{"formula": "V2PdAgS4", "sg": "P-3m1", "case": "(11-20) surface, 6.2 Å film", "xc": "r2SCAN+rVV10", "work function [eV]": 4.8}
{"formula": "Ca2 Mg4 Zn1", "sg": "No. 166", "case": "(0001) surface, 7.4 Å thin film", "xc": "PBEsol+D3(BJ)", "remark": "doubtful", "work function [eV]": 3.6}
{"formula": "Se5 Si1 Y5", "sg": "No. 12", "case": "(010) surface, 8.5 Å thin film", "xc": "HSE06", "work function [eV]": 3.2}
{"formula": "Ca1 N1 Ni1 P1", "case": "(100)-oriented film, film thickness ~7 Å, plane indexed on the ordered lattice, Cd replacing the outermost Ca atoms", "xc": "r²SCAN", "work function [eV]": 4.3}
{"formula": "Co1 Hf1 Si1", "sg": "No. 139", "case": "(100) surface, 7.4 Å thin film", "xc": "HSE06", "work function [eV]": 4.2}
{"formula": "Ge1 Ni3 Si1", "sg": "No. 187", "case": "(11-20) surface, 9.5 Å thin film", "xc": "r²SCAN", "work function [eV]": 5.0}
{"formula": "K1 Sb1 Sr1", "sg": "No. 194", "case": "(10-10) surface, 10.0 Å thin film", "xc": "LDA", "work function [eV]": 3.8}
{"formula": "Rh6NiAl5", "sg": "Cmmm", "case": "(010) surface, 12.6 Å film", "xc": "HISS", "remark": "doubtful", "work function [eV]": 4.7}
{"formula": "Mg1 Rh1 Ru1 Si1", "sg": "No. 216", "case": "(110) surface, 6.3 Å thin film", "xc": "AM05", "work function [eV]": 4.1}
{"formula": "Nb2 Ru1 Si2", "sg": "No. 127", "case": "(100) surface, 9.1 Å thin film", "xc": "PBEsol", "work function [eV]": 4.4}
{"formula": "Co2 Ni1 Ta1", "sg": "No. 119", "case": "(100) surface, 5.4 Å thin film", "xc": "r²SCAN", "remark": "doubtful", "work function [eV]": 4.6}
{"formula": "C1 N1 Nb2", "sg": "No. 156", "case": "(11-20) surface, 6.2 Å thin film", "xc": "PBEsol", "work function [eV]": 3.8}
{"formula": "Br4 Cl2 Ir1 K2", "sg": "No. 12", "case": "(001) surface, 5.8 Å thin film", "xc": "vdW-DF-cx", "work function [eV]": 5.8}
{"formula": "Y3RhAl3Sn2", "sg": "P-62m", "case": "(10-10) surface, 12.4 Å film", "xc": "vdW-DF3-opt2", "work function [eV]": 3.6}
{"formula": "Co4 Fe1 Ni1", "sg": "No. 156", "case": "(11-20) surface, 7.4 Å thin film", "xc": "PBEsol", "work function [eV]": 4.4}
{"formula": "ScRhCuAl", "sg": "F-43m", "case": "(110) surface, 8.7 Å film", "xc": "HSE06", "work function [eV]": 3.9}
{"formula": "Ba2 Mg1 Sr8", "sg": "No. 12", "case": "(001) surface, 8.7 Å thin film", "xc": "r²SCAN", "work function [eV]": 2.7}
{"formula": "Al1 W1", "sg": "No. 129", "case": "(001) surface, 11.6 Å thin film", "xc": "r²SCAN", "work function [eV]": 3.6}
{"formula": "MgRuIrGe", "sg": "F-43m", "case": "(110) surface, 4.3 Å film", "xc": "WC", "work function [eV]": 4.3}
{"formula": "Mo3 N1 Pd2", "sg": "No. 213", "case": "(001) surface, 10.2 Å thin film", "xc": "HSE03", "work function [eV]": 4.3}
{"formula": "Ni1 Rh1 Sb2 Ti2", "sg": "No. 160", "case": "(11-20) surface, 10.5 Å thin film", "xc": "LDA", "remark": "doubtful", "work function [eV]": 4.2}
{"formula": "Mg1 Pd1 Y1", "case": "(001)-oriented film, film thickness ~13 Å, plane indexed on the ordered lattice, La replacing the outermost Y atoms", "xc": "HSE06", "work function [eV]": 2.7}
{"formula": "Hf2CN", "sg": "I41/amd", "case": "(101) surface, 8.1 Å film", "xc": "r²SCAN", "work function [eV]": 2.3}
{"formula": "Nb1 Te5", "sg": "No. 63", "case": "atomically thin sheet, 2-layer slab", "xc": "SCAN+rVV10", "work function [eV]": 4.2}